{"compound": "InPdNb2", "space_group": "Pmma", "method": "r2SCAN meta-GGA", "bare plasma frequency ω_pl [eV]": 4.76, "RMS Fermi velocity [×10⁵ m/s]": 5.58, "electrical resistivity times electron MFP [×10⁻¹⁶ Ω m²]": 13.3, "smallest intraband plasma frequency [eV]": 3.41, "Drude plasma energy (maximum over directions) [eV]": 5.43, "resistivity–mean free path product along the best axis [×10⁻¹⁶ Ω m²]": 9.64}